ordered Cd$_{0.5}$Hg$_{0.5}$Te [P-4m2]; PBE; mixing energy relative to CdTe and HgTe in the F-43m structure 4.477 meV per atom
ordered Cd$_{0.75}$Hg$_{0.25}$Te [P-43m]; MACE-MPA-0 (machine-learned potential); mixing energy relative to CdTe and HgTe in the F-43m structure 0.915 meV per atom